Calculated properties

According to r²SCAN, TcAuAl2 (space group P4/mmm) has a shortest Au–Al bond length of 2.67 Å and a shortest Tc–Al bond length of 2.67 Å.